| compound | symmetry | system | functional | result |
|---|---|---|---|---|
| ordered Mg0.5Zn0.5O | R3m, rhombohedral | -1.6% (0001) biaxial strain | GGA-PBEsol | ε⊥ (normal to the (0001) plane) 1.210 % |
| NbPBr | P-6m2 | - | GGA-PBEsol | mean density of states in a window of roughly ±0.4 eV centred on EF 0.683 states/eV per atom |